[DFT (r2SCAN)] CaCuHoSe₃ (space group Cmcm): number of 5d electrons per holmium atom in filled states = 2.0, number of 3d electrons per copper atom in filled states = 9.8, occupied Cu 3d band center relative to the valence band maximum = -2.04 eV, number of 4p electrons per selenium atom in filled states = 4.9, occupied Se 4p band center relative to the valence band maximum = -2.93 eV
[DFT (r2SCAN)] Bi₃In₃Y₁₀ (space group P6̄2m): number of 4d electrons per yttrium atom in filled states = 2.0, occupied Y 4d band centre relative to E_F = -1.58 eV, number of 5s electrons per indium atom in filled states = 1.2, occupied In 5s band centre relative to E_F = -5.57 eV, number of 5p electrons per indium atom in filled states = 2.7, occupied In 5p band centre relative to E_F = -1.43 eV
[DFT (r2SCAN)] CaPd₂Sr₄ (space group Ima2): number of 4d electrons per palladium atom in filled states = 9.7, occupied Pd 4d band centre relative to E_F = -2.83 eV
[DFT (r2SCAN)] Al₂Ba₃Ga₂ (space group Immm): number of 3p electrons per aluminum atom in filled states = 2.5, occupied Al 3p band centre relative to E_F = -2.04 eV